Crystal, Case, Functional, Remark, Mean solute segregation energy relative to the most stable bulk Cu site (negative for binding) [eV]
C at the asymmetric 35.4° grain boundary (1 -4 1)/(-11 -4 5) (Σ27) in fcc Cu, "lowest arrangement found, 4.92 solute atoms per nm²", r²SCAN, not checked against measurements; a lower structure may exist, -1.28